Computed values

## Ba2Sr2Au2O in I4/mmm
PBEsol results
formation energy: -1.08 eV/atom

## CoTaZrSi2 in I-4m2, (100) facet, thickness t = 5.7 Å
HSE06 results
remark: doubtful
work function: 4.00 eV